Relaxed structures from a DFT study of the aqueous equilibrium [Ru(C2H3O2)(H2O)5]⁺ + C2H3O2⁻ ⇌ [Ru(C2H3O2)2(H2O)4] + H2O; ligand, in any protonation state: acetate

They can include metastable forms and fragments. Learned potentials proposed many of the starting structures.

A dissolved species (4 C, 14 H, 8 O and 1 Ru atoms, singlet), relaxed in B3LYP-D4 in a continuum of water:
27
pbc="F F F"
Ru 0.152 -0.015 0.255
O -1.6 0.53 1.282
C -2.796 0.209 0.981
C -3.903 0.742 1.864
O -3.106 -0.523 -0.003
H -4.474 -0.104 2.279
H -4.6 1.338 1.254
H -3.511 1.358 2.682
O 2.148 1.014 -2.177
C 2.571 -0.028 -1.597
C 3.858 -0.655 -2.083
O 1.974 -0.595 -0.625
H 4.653 0.106 -2.11
H 4.168 -1.494 -1.447
H 3.714 -1.014 -3.115
O -0.027 1.707 -0.995
O 0.402 -1.719 1.551
O -0.913 -1.213 -1.155
O 1.205 1.206 1.687
H -0.797 1.658 -1.583
H 0.593 1.671 2.282
H -1.856 -1.017 -0.843
H -0.441 -2.087 1.864
H 1.784 0.694 2.275
H 0.789 1.561 -1.577
H 0.854 -2.46 1.114
H -0.844 -0.869 -2.06

A dissolved species (4 C, 12 H, 7 O and 1 Ru atoms, singlet), relaxed in B3LYP-D4 in a continuum of water:
24
pbc="F F F"
Ru -0.546 -0.092 0.094
O -1.834 -0.02 1.837
C -0.825 -0.145 2.605
C -0.971 -0.224 4.093
O 0.316 -0.233 2.04
H -1.137 -1.278 4.372
H -0.058 0.126 4.592
H -1.841 0.359 4.425
O 0.99 -0.319 -1.309
C 1.668 0.614 -1.856
C 2.726 0.202 -2.855
O 1.517 1.841 -1.6
H 2.661 -0.865 -3.101
H 3.72 0.414 -2.427
H 2.627 0.806 -3.769
O -0.331 2.029 0.183
O -0.701 -2.237 0.039
O -1.749 0.13 -1.687
H -1.263 -0.15 -2.482
H 0.388 2.139 -0.52
H -0.096 -2.623 -0.616
H -1.583 -2.555 -0.218
H -1.117 2.486 -0.157
H -2.561 -0.403 -1.685

A dissolved species (4 C, 14 H, 8 O and 1 Ru atoms, singlet), relaxed in B3LYP-D4 in a continuum of water:
27
pbc="F F F"
Ru -0.499 -0.523 -0.618
O -0.006 -0.292 1.397
C -0.151 -1.151 2.329
C 0.313 -0.752 3.712
O -0.652 -2.299 2.166
H 1.093 -1.454 4.047
H -0.528 -0.838 4.417
H 0.708 0.272 3.731
O 0.197 1.43 -0.898
C 1.394 1.786 -1.155
C 1.662 3.268 -1.294
O 2.356 0.98 -1.3
H 0.748 3.862 -1.163
H 2.093 3.468 -2.287
H 2.41 3.573 -0.545
O -0.916 -0.67 -2.742
O 1.415 -1.395 -0.997
O -1.293 -2.51 -0.316
O -2.437 0.344 -0.25
H -2.256 -2.549 -0.431
H -1.245 0.159 -3.128
H -2.382 1.293 -0.05
H 1.946 -0.543 -1.117
H -1.587 -1.335 -2.964
H -3.032 0.286 -1.017
H -1.127 -2.579 0.68
H 1.776 -1.83 -0.208

A dissolved species (4 C, 14 H, 8 O and 1 Ru atoms, singlet), relaxed in B3LYP-D4 in a continuum of water:
27
pbc="F F F"
Ru 0.739 -0.3 -0.436
O -1.407 -2.687 -1.224
C -1.944 -1.701 -0.644
C -3.434 -1.733 -0.391
O -1.308 -0.669 -0.25
H -3.672 -2.594 0.255
H -3.964 -1.886 -1.344
H -3.788 -0.81 0.085
O 0.538 1.112 2.532
C 0.332 1.922 1.584
C 0.021 3.364 1.916
O 0.366 1.601 0.35
H 0.833 3.779 2.535
H -0.103 3.974 1.012
H -0.901 3.407 2.517
O 0.371 0.59 -2.366
O 1.039 -1.186 1.486
O 2.853 0.164 -0.531
O 1.11 -2.197 -1.402
H 0.251 1.552 -2.302
H 1.964 -1.443 1.628
H 3.034 1.118 -0.489
H 1.628 -2.8 -0.845
H 0.162 -2.55 -1.39
H 1.103 0.472 -2.995
H 3.289 -0.14 -1.344
H 0.886 -0.361 2.052

A dissolved species with 12 outer waters (4 C, 38 H, 20 O and 1 Ru atoms, singlet), relaxed in B3LYP-D4 in a continuum of water:
63
pbc="F F F"
Ru 0.127 0.228 -0.239
O -2.399 -1.923 -0.128
C -2.721 -0.768 0.285
C -4.13 -0.513 0.761
O -1.91 0.214 0.317
H -4.682 -1.452 0.884
H -4.648 0.113 0.017
H -4.116 0.045 1.709
O 0.415 1.73 2.703
C 0.33 2.553 1.753
C 0.31 4.031 2.05
O 0.242 2.2 0.525
H 1.081 4.278 2.793
H 0.453 4.628 1.141
H -0.668 4.282 2.491
O -0.446 1.081 -2.137
O 0.614 -0.651 1.663
O 2.231 0.315 -0.741
O 0.001 -1.733 -1.111
H -0.906 1.936 -1.975
H 1.558 -0.958 1.656
H 2.497 1.265 -0.813
H 0.666 -2.38 -0.757
H -0.901 -2.009 -0.78
H 0.326 1.34 -2.697
H 2.434 -0.072 -1.631
H 0.577 0.165 2.239
O -3.08 2.704 0.868
H -2.654 3.241 0.174
H -2.674 1.819 0.734
O 1.872 -3.477 -0.207
H 1.453 -4.105 0.442
H 2.28 -4.029 -0.891
O -0.988 -2.827 2.24
H -0.401 -2.044 2.112
H -1.602 -2.76 1.485
O 2.458 3.018 -1.099
H 1.624 3.019 -0.589
H 2.184 2.852 -2.026
O 1.72 1.947 -3.577
H 2.216 1.097 -3.642
H 1.593 2.262 -4.484
O 0.562 -4.96 1.618
H -0.02 -4.211 1.917
H 1.092 -5.198 2.394
O 0.426 -1.898 -3.79
H -0.176 -1.3 -4.258
H 0.154 -1.846 -2.84
O -1.328 3.543 -1.239
H -0.977 4.343 -1.656
H -0.658 3.273 -0.567
O 3.165 -1.453 1.171
H 3.084 -0.754 0.486
H 2.845 -2.258 0.701
O 0.501 2.494 5.333
H 0.493 2.243 4.378
H 1.392 2.269 5.639
O -4.056 -4.105 -0.017
H -3.475 -3.307 -0.063
H -3.515 -4.823 -0.377
O 2.706 -0.563 -3.262
H 3.511 -1.028 -3.535
H 1.935 -1.121 -3.552
